First-principles data

At the DFT-LDA level, the (112̄0) face of trigonal ordered Ga₀.₅Al₀.₅P [P3m1, no. 156] (5.8 Å thick film) shows an EA of 4.73 eV.